Simulation summary

CuGe₂Sb₃ (#8) by PBEsol => volume 27.4 Å³/atom
LaLuS2 (P4/mmm) by HSE06 => theoretical band-gap energy 0.00 eV
TlCuHfSe₃ (#63) by HSE06 => theoretical band-gap energy 1.13 eV
TaWMoAs3 (R3) by PBEsol => lowest q = 0 optical phonon frequency ν_opt (minus sign if imaginary) 119.2 cm^-1